When ethanol vapor adsorbed on unpassivated Cu(111) (adsorbed as the whole molecule, 1.14 per square nanometre) is calculated with r2SCAN+rVV10 (remark: this method missed its lab check), the adsorption energy E<sub>ads</sub> (negative = exothermic) is -0.65 eV.
When CH<sub>2</sub>(ads) on clean Ir(111) (adsorbed as the whole molecule, 0.98 per square nanometre) is calculated with r2SCAN+rVV10 (remark: this method missed its lab check; at best metastable, as a reacted form is lower in r2SCAN+rVV10), the adsorption energy E<sub>ads</sub> (negative = exothermic) is -4.26 eV.
We ran rev-vdW-DF2//r2SCAN+rVV10 on BCl<sub>3</sub> adsorbed on silicon (100)-(2×1) terminated with one H per dimer atom (adsorbed as the whole molecule, 0.85 per square nanometre) (remark: not checked against measurements) and found that its adsorption energy E<sub>ads</sub> (negative = exothermic) is -0.26 eV.
We ran RPBE//rev-vdW-DF2 on HI adsorbed on Co/Si-terminated CoSi(100) (remark: the same calculation in rev-vdW-DF2 missed its lab check) and found that its E<sub>ads</sub> (negative if bound) is -0.26 eV.
We ran RPBE//rev-vdW-DF2 on HF adsorbed on Mo(111) (remark: the same calculation in rev-vdW-DF2 missed its lab check) and found that its E<sub>ads</sub> (negative if bound) is -0.26 eV.
When HNEtMe adsorbed on α-cristobalite SiO2(101) with 4.9 single silanols per nm² (coverage 0.61 per nm², intact) is calculated with rev-vdW-DF2//r2SCAN+rVV10 (remark: the same calculation in r2SCAN+rVV10 missed its lab check; at best metastable, as a reacted form is lower in r2SCAN+rVV10), the adsorption energy E<sub>ads</sub> (negative = exothermic) is -0.95 eV.
We ran ωB97M-V//r2SCAN+rVV10 on NH<sub>3</sub>-adsorbed hydroxylated bixbyite Y<sub>2</sub>O<sub>3</sub> (111) surface, 3.1 bridging OH groups/nm² (adsorbed as the whole molecule, 0.52 per square nanometre) (remark: not checked against measurements; a bond of the surface opens) and found that its adsorption energy E<sub>ads</sub> (negative = exothermic) is -0.84 eV.
When SiBrCl<sub>3</sub> on the Si/Ti-terminated C54 TiSi<sub>2</sub>(131) surface (a < b < c setting) is calculated with rev-vdW-DF2 (remark: this method missed its lab check), the E<sub>ads</sub> (negative if bound) is -0.93 eV and the formation energy ΔE<sub>f</sub> with respect to gaseous HCl, SiH<sub>4</sub>, HBr and H<sub>2</sub> is -4.04 eV.
When surface-bound SiH<sub>2</sub>Br<sub>2</sub> on silicon-terminated TaSi<sub>2</sub>(10-12) is calculated with rev-vdW-DF2 (remark: this method missed its lab check; some starts fell apart, so it may be short-lived), the E<sub>ads</sub> (negative if bound) is -0.98 eV and the reaction energy to form it from the gases HBr, SiH<sub>4</sub> and H<sub>2</sub> is -2.51 eV.
When CH<sub>3</sub> adsorbate on a fluorinated α-Al<sub>2</sub>O<sub>3</sub>(0001) slab, 15.3 bridging F atoms/nm² (adsorbed as the whole molecule, 0.73 per square nanometre) is calculated with rev-vdW-DF2//r2SCAN+rVV10 (remark: not checked against measurements), the adsorption energy E<sub>ads</sub> (negative = exothermic) is -0.10 eV.
We ran rev-vdW-DF2 on Al(CH3)F2 adsorbed on Ru(0001) (remark: this method missed its lab check; some starts fell apart, so it may be short-lived) and found that its E<sub>ads</sub> (negative if bound) is -1.41 eV and its ΔE<sub>f</sub> [Al(s), CH<sub>4</sub>(g), HF(g), H<sub>2</sub>(g) reference] is -3.47 eV.
We ran rev-vdW-DF2//r2SCAN+rVV10 on CF<sub>3</sub>COOH on β-Si<sub>3</sub>N<sub>4</sub>(0001) with 6.0 F and 6.0 NH per nm² (adsorbed as the whole molecule, 0.67 per square nanometre) (remark: not checked against measurements) and found that its adsorption energy E<sub>ads</sub> (negative = exothermic) is -0.52 eV.
When surface-bound HN(CH<sub>3</sub>)<sub>2</sub> on silicon-terminated Mo<sub>3</sub>Si(110) is calculated with rev-vdW-DF2 (remark: this method missed its lab check), the E<sub>ads</sub> (negative if bound) is -1.23 eV and the reaction energy to form it from the gases CH<sub>4</sub>, NH<sub>3</sub> and H<sub>2</sub> is 0.67 eV.
We ran r2SCAN+rVV10 on EtOH adsorbed on amorphous Si2N2O with 1.7 NH2, 3.4 OH and 3.4 NH per nm² (adsorbed as the whole molecule, 0.85 per square nanometre) (remark: not checked against measurements; one small patch, and a learned potential made the glass; the surface is metastable, as it has a lower form) and found that its adsorption energy E<sub>ads</sub> (negative = exothermic) is -0.95 eV.
We ran rev-vdW-DF2 on surface-bound CH<sub>3</sub>OH on silicon-terminated CoSi<sub>2</sub>(111) (remark: this method missed its lab check) and found that its E<sub>ads</sub> (negative if bound) is -0.56 eV and its reaction energy to form it from the gases CH<sub>4</sub>, H<sub>2</sub>O and H<sub>2</sub> is 0.62 eV.
We ran optB88-vdW//rev-vdW-DF2 on AlH<sub>2</sub>I adsorbed on the Al-terminated θ-CuAl<sub>2</sub>(001) surface (remark: the same calculation in rev-vdW-DF2 missed its lab check) and found that its E<sub>ads</sub> (negative if bound) is -1.89 eV and its formation energy relative to Al(s), HI(g) and H<sub>2</sub>(g) is -2.14 eV.
We ran HSE06-D3//r2SCAN+rVV10 on MoF6 adsorbed on bare Ge(100), with buckled dimers (p(2×2)) (coverage 0.78 per nm², intact) (remark: the same calculation in r2SCAN+rVV10 missed its lab check; the program warned about an electronic state; partly dissociated, with a bond stretched by over 18%; the gap nearly closes, so it's sensitive to the cell and method) and found that its adsorption energy E<sub>ads</sub> (negative = exothermic) is -2.27 eV.
We ran rev-vdW-DF2 on HN(CH<sub>3</sub>)<sub>2</sub> adsorbed on the Ni (111) facet (remark: this method missed its lab check) and found that its E<sub>ads</sub> (negative if bound) is -1.19 eV and its reaction energy to form it from the gases CH<sub>4</sub>, NH<sub>3</sub> and H<sub>2</sub> is 0.70 eV.
When NH<sub>2</sub>-adsorbed hydroxylated bixbyite In<sub>2</sub>O<sub>3</sub> (111) surface, 3.4 bridging OH groups/nm² (adsorbed as the whole molecule, 0.56 per square nanometre) is calculated with r2SCAN+rVV10 (remark: not checked against measurements; a self-trapped state could be lower; the gap nearly closes, so it's sensitive to the cell and method; a bond of the surface opens), the adsorption energy E<sub>ads</sub> (negative = exothermic) is -0.93 eV.
When hydroxylated rutile SnO<sub>2</sub>(110) with 4.7 terminal OH and 4.7 bridging OH per nm², with N<sub>2</sub>H<sub>4</sub> adsorbed (adsorbed as the whole molecule, 0.78 per square nanometre) is calculated with r2SCAN+rVV10 (remark: not checked against measurements; depends on the slab's thickness), the adsorption energy E<sub>ads</sub> (negative = exothermic) is -0.69 eV.
We ran r2SCAN+rVV10 on AlEt3 adsorbed on hydroxylated anatase TiO2(001), with 4.7 terminal OH per nm² (adsorbed as the whole molecule, 0.78 per square nanometre) (remark: not checked against measurements; the real surface's reconstruction is left out; counts from the monomer, though the vapour can be largely dimers) and found that its adsorption energy E<sub>ads</sub> (negative = exothermic) is -1.48 eV.
When SiH<sub>3</sub>Cl on an amorphous HfO<sub>2</sub> film surface with [OH] = 6.7 nm⁻² (adsorbed as the whole molecule, 0.84 per square nanometre) is calculated with RPBE-D3//r2SCAN+rVV10 (remark: not checked against measurements; one small patch, and a learned potential made the glass; at best metastable, as a reacted form is lower in r2SCAN+rVV10), the adsorption energy E<sub>ads</sub> (negative = exothermic) is -0.43 eV.
We ran RPBE-D3//r2SCAN+rVV10 on SiH3(NMe2) adsorbed on hydroxylated monoclinic ZrO2(-111), with 4.5 bridging OH per nm² (coverage 0.75 per nm², intact) (remark: not checked against measurements; a bond of the surface opens) and found that its adsorption energy E<sub>ads</sub> (negative = exothermic) is -1.43 eV.
When SiH4 adsorbed on bare W(110) (coverage 0.88 per nm², intact) is calculated with vdW-DF2 (remark: the same calculation in r2SCAN+rVV10 missed its lab check; partly dissociated, with a bond stretched by over 18%; at best metastable, as a reacted form is lower in r2SCAN+rVV10), the adsorption energy E<sub>ads</sub> (negative = exothermic) is -1.44 eV.